DFT results

With r2SCAN+rVV10, we obtain for cubic Cu(110) on top of orthorhombic SrV2O6(001) a minimum interfacial distance of 2.00 Å and a potential step due to the interface dipole of 0.00969 eV.

With r2SCAN+rVV10, we obtain for P4/mmm MnPt(110) on Ibam Ba2ZnBi2(011) a minimum interfacial distance of 2.53 Å and a potential step due to the interface dipole of 1.28 eV.

With r2SCAN+rVV10, we obtain for cubic Th(110) on top of hexagonal Na3As(10-10), coincidence cell 2 a minimum interfacial distance of 3.10 Å and a potential step due to the interface dipole of 1.19 eV.

Calculations on cubic TiN(100) on top of orthorhombic Ba3P4(110) with r2SCAN+rVV10 yield a minimum interfacial distance of 2.59 Å.

With r2SCAN+rVV10, we obtain for cubic Pd(100) on top of trigonal Mg3Nb6O11(01-12) a minimum interfacial distance of 2.12 Å and a potential step due to the interface dipole of 1.81 eV.

With r2SCAN+rVV10, we obtain for cubic Pd(111) on top of monoclinic Cu2SiS3(010) a minimum interfacial distance of 2.22 Å and a potential step due to the interface dipole of 0.333 eV.

With r2SCAN+rVV10, we obtain for cubic NbN(100) on top of tetragonal HfO2(001) a minimum interfacial distance of 2.12 Å and a potential step due to the interface dipole of -1.44 eV.

With r2SCAN+rVV10, we obtain for W(100) (Im-3m) on top of tetragonal RuIn3(001) a minimum interfacial distance of 2.55 Å and a potential step due to the interface dipole of 0.362 eV.

Calculations on Immm K2PtS2(013) on P3121 GeO2(10-10) with r2SCAN+rVV10 yield a minimum interfacial distance of 1.66 Å and a potential step due to the interface dipole of -1.81 eV.

With r2SCAN+rVV10, we obtain for Fddd BaAu2P4(001) on F-43m GaAs(110) a minimum interfacial distance of 2.35 Å.

With r2SCAN+rVV10, we obtain for Fm-3m LuS(100) on Cmcm InVO4(001) a minimum interfacial distance of 2.03 Å and a potential step due to the interface dipole of -1.71 eV.

With r2SCAN+rVV10, we obtain for W(111) (Im-3m) on top of cubic K2O(111) a minimum interfacial distance of 1.99 Å and a potential step due to the interface dipole of 4.76 eV.

With r2SCAN+rVV10, we obtain for hexagonal YCu5(0001) on top of hexagonal CdS(0001)A, coincidence cell 2 a minimum interfacial distance of 2.71 Å and a potential step due to the interface dipole of -0.0595 eV.

With r2SCAN+rVV10, we obtain for cubic TaIr3(110) on top of rhombohedral B6P(01-12) a minimum interfacial distance of 2.01 Å and a potential step due to the interface dipole of -0.0612 eV.

With r2SCAN+rVV10, we obtain for monoclinic MoTe2(001) on top of hexagonal GaS(0001) a minimum interfacial distance of 3.79 Å and a potential step due to the interface dipole of 0.0390 eV.

With r2SCAN+rVV10, we obtain for cubic Au(111) on top of orthorhombic CdP2(100), coincidence cell 2 a minimum interfacial distance of 2.39 Å and a potential step due to the interface dipole of 0.976 eV.

With r2SCAN+rVV10, we obtain for cubic Na(100) on top of tetragonal GeO2(100), coincidence cell 2 a minimum interfacial distance of 2.31 Å and a potential step due to the interface dipole of -2.68 eV.

With r2SCAN+rVV10, we obtain for cubic NdHg(110) on top of tetragonal LaOF(001) a minimum interfacial distance of 2.30 Å and a potential step due to the interface dipole of 0.126 eV.

With r2SCAN+rVV10, we obtain for orthorhombic Pb2OClF(010) on top of cubic GaAs(100) a minimum interfacial distance of 2.52 Å.

With r2SCAN+rVV10, we obtain for cubic SmRh(110) on top of cubic GeTe(110) a minimum interfacial distance of 2.46 Å and a potential step due to the interface dipole of -1.19 eV.

With r2SCAN+rVV10, we obtain for hexagonal AuSn(0001) on top of rhombohedral Ca2PI(0001) a minimum interfacial distance of 2.60 Å and a potential step due to the interface dipole of 1.02 eV.

With r2SCAN+rVV10, we obtain for Fm-3m Pd(110) on I4/mmm Th2N2Te(103) a minimum interfacial distance of 2.03 Å and a potential step due to the interface dipole of 0.976 eV.

Calculations on cubic Pt(111) on top of rhombohedral RbYS2(10-14) with r2SCAN+rVV10 yield a minimum interfacial distance of 2.35 Å and a potential step due to the interface dipole of 2.57 eV.

Calculations on Cmcm TiSi2(021) on R-3m TlErS2(0001) with r2SCAN+rVV10 yield a minimum interfacial distance of 2.87 Å and a potential step due to the interface dipole of 1.15 eV.